Simulation summary

PBE+D3(BJ) gives ordered W0.5Mo0.5S1.25Te0.75 [Cm, no. 8] (+1.5% biaxial strain parallel to (010)) a lattice constant a of 16.10 Å, a lattice constant b of 3.273 Å, a lattice constant c of 11.41 Å, a density of 7.144 g/cm³, a mean distance to the nearest neighbour of 2.486 Å and a shortest distance from Mo to its first shell of neighbours of 2.404 Å. DFT (PBEsol) predicts that TlCr2 [I4/mmm, no. 139] has a lattice constant a of 3.032 Å, a lattice constant c of 9.540 Å, a density of 11.68 g/cm³, a mean distance to the nearest neighbour of 2.536 Å, a shortest distance from Tl to its first shell of neighbours of 2.842 Å and a longest distance from Tl to its first shell of neighbours of 3.032 Å. DFT (PBEsol) gives ordered Hf0.75Zr0.25O2 [I-42m, no. 121] (-1% strain applied along the [001] axis) a lattice constant a of 5.041 Å, a lattice constant c of 10.18 Å, a density of 9.686 g/cm³, a mean distance to the nearest neighbour of 2.063 Å, a shortest distance from Hf to its first shell of neighbours of 2.059 Å and a longest distance from Hf to its first shell of neighbours of 2.064 Å. DFT (PBEsol) gives CuAuRb6O2 [P-6m2, no. 187] (+3.6% biaxial strain parallel to (0001)) a lattice constant a of 7.756 Å, a lattice constant c of 6.849 Å, a density of 3.747 g/cm³, a mean distance to the nearest neighbour of 2.905 Å, a shortest distance from Cu to its first shell of neighbours of 3.883 Å and a longest distance from Cu to its first shell of neighbours of 4.793 Å.